Calculated properties

Ag2O2Sr (space group P-3m1, no. 164) was studied in BLYP, where its lowest optical phonon at the zone centre (negative if imaginary) equals 65.94 cm⁻¹.
Co3CuTi2 (space group R-3m, no. 166) was studied in PET-OMat-S (machine-learned potential), where its lowest optical phonon at the zone centre (negative if imaginary) equals 11.54 cm⁻¹.
PbS3Zr (space group Pm-3m, no. 221) was studied in DFT (LDA), where its lowest optical phonon at the zone centre (negative if imaginary) equals -130.9 cm⁻¹.
Within SevenNet-l3i5 (machine-learned potential), CdO3Pb2 (space group I4/mmm, no. 139) is found to have a lowest optical phonon at the zone centre (negative if imaginary) of -132.7 cm⁻¹.
Within DFT (LDA), F6PbRbRh (space group F-43m, no. 216) is found to have a lowest optical phonon at the zone centre (negative if imaginary) of -89.82 cm⁻¹.
HgS2SeZn2 (space group P3m1, no. 156) was studied in Stillinger-Weber (force field), where its lowest optical phonon at the zone centre (negative if imaginary) equals 58.99 cm⁻¹.
PoZr (space group P6_3/mmc, no. 194) (+0.5% uniaxial strain along [1-100]) was studied in DFT (PBEsol), where its lowest optical phonon at the zone centre (negative if imaginary) equals 92.86 cm⁻¹.
AlCo4Ni3 (space group P4/mmm, no. 123) was studied in MACE-MPA-0 (machine-learned potential), where its lowest optical phonon at the zone centre (negative if imaginary) equals 141.7 cm⁻¹.
Within hybrid DFT (HSE06), Cr2NiSn3 (space group Cmmm, no. 65) (remark: doubtful) is found to have a lowest optical phonon at the zone centre (negative if imaginary) of 70.58 cm⁻¹.
CuNb9 (space group Cmmm, no. 65) was studied in PET-OMat-S (machine-learned potential), where its lowest optical phonon at the zone centre (negative if imaginary) equals 22.32 cm⁻¹.
Within SevenNet-l3i5 (machine-learned potential), Ba2IrSe6Sr (space group Fm-3m, no. 225) is found to have a lowest optical phonon at the zone centre (negative if imaginary) of -68.20 cm⁻¹.
Within rVV10, C10H6As4Te4 (space group Fmmm, no. 69) is found to have a lowest optical phonon at the zone centre (negative if imaginary) of -90.42 cm⁻¹.
Within HSE06+D3(BJ), C32H34N2O2S2 (space group P-1, no. 2) (at 3 GPa) (remark: doubtful: the cell isn't fully relaxed) is found to have a lowest optical phonon at the zone centre (negative if imaginary) of 49.73 cm⁻¹.
Within PET-OMat-S (machine-learned potential), Co2Hf2InIr2Sn (space group P-4m2, no. 115) is found to have a lowest optical phonon at the zone centre (negative if imaginary) of 85.18 cm⁻¹.
Al6AsNP4 (space group P3m1, no. 156) was studied in GFN1-xTB (tight binding), where its lowest optical phonon at the zone centre (negative if imaginary) equals 40.89 cm⁻¹.
Within DFT (PBEsol), Ir5Sc4Y (space group P4/mmm, no. 123) is found to have a lowest optical phonon at the zone centre (negative if imaginary) of 47.24 cm⁻¹.
RuTe5 (space group Cmmm, no. 65) was studied in MACE-MPA-0 (machine-learned potential) (remark: doubtful: it relaxed to a cell whose proportions differ from the given one's by over 8%), where its lowest optical phonon at the zone centre (negative if imaginary) equals -69.36 cm⁻¹.
Ge7Pb3 (space group I-4m2, no. 119) was studied in PET-OMat-S (machine-learned potential), where its lowest optical phonon at the zone centre (negative if imaginary) equals -38.55 cm⁻¹.
Within MACE-MPA-0 (machine-learned potential), AuSnSr2 (space group Amm2, no. 38) (remark: doubtful: it relaxed to a cell whose proportions differ from the given one's by over 8%) is found to have a lowest optical phonon at the zone centre (negative if imaginary) of 52.98 cm⁻¹.
Within HISS, Sr2Te3 (space group P-1) is found to have a lowest optical phonon at the zone centre (negative if imaginary) of 48.46 cm⁻¹.
BaLu2O5Pd (space group P4/mbm, no. 127) was studied in SevenNet-0 (machine-learned potential), where its lowest optical phonon at the zone centre (negative if imaginary) equals 43.73 cm⁻¹.
Ge4Pt3Si (space group Pm, no. 6) was studied in PET-OMat-S (machine-learned potential), where its lowest optical phonon at the zone centre (negative if imaginary) equals 48.11 cm⁻¹.
Ba2MgS3 (space group P-3m1, no. 164) was studied in SevenNet-0 (machine-learned potential), where its lowest optical phonon at the zone centre (negative if imaginary) equals 31.79 cm⁻¹.
Pd3Si4 (space group C2/m, no. 12) was studied in SevenNet-0 (machine-learned potential), where its lowest optical phonon at the zone centre (negative if imaginary) equals 62.24 cm⁻¹.
Within DFT (PBEsol), RbHg2AlTe4 (space group I222) is found to have a lowest optical phonon at the zone centre (negative if imaginary) of 18.22 cm⁻¹.
Within PET-OMat-S (machine-learned potential), CrFe3Zr4 (space group P4/mmm, no. 123) is found to have a lowest optical phonon at the zone centre (negative if imaginary) of 59.57 cm⁻¹.
Within rev-vdW-DF2, AlPt2Ti (space group P4/mmm, no. 123) (-3% biaxial strain in the (001) plane) is found to have a lowest optical phonon at the zone centre (negative if imaginary) of 76.19 cm⁻¹.
Within PET-MAD-S 1.6+D3(BJ) (machine-learned potential), MgLa2Te4 (space group R-3m) is found to have a lowest optical phonon at the zone centre (negative if imaginary) of 33.10 cm⁻¹.
Within MACE-MPA-0 (machine-learned potential), Ca3CoO6 (space group Fm-3m, no. 225) is found to have a lowest optical phonon at the zone centre (negative if imaginary) of -200.4 cm⁻¹.
Within PET-MAD-S 1.6 (machine-learned potential), Ga3AlNP3 (space group R3m) is found to have a lowest optical phonon at the zone centre (negative if imaginary) of 71.04 cm⁻¹.
Ba2HgNPt (space group P4/mmm, no. 123) was studied in MACE-MPA-0 (machine-learned potential), where its lowest optical phonon at the zone centre (negative if imaginary) equals 10.21 cm⁻¹.
Within DFT (r2SCAN), Li2O4U (space group Cmmm, no. 65) is found to have a lowest optical phonon at the zone centre (negative if imaginary) of -110.4 cm⁻¹, a mean electronic relative permittivity of 3.618 and a long-wavelength refractive index (mean over directions) of 1.902.